Calculated properties

crystal & case & theory & quadrupole coupling eQVzz/h of ⁶⁹Ga [MHz] & net spin on the atom (in its Voronoi cell) [electrons] \\
\hline
GaN & Mn-vacancy pair (Mn(Ga)–V(N)), charge 0, spin 5/2, about Cs symmetry, nucleus: Ga with 4 N at 1.91 to 1.95 Å, 3.16 Å from the atom with the most spin & DD-PBE0 on HSE06 geometries & -9.07 & 0.010 \\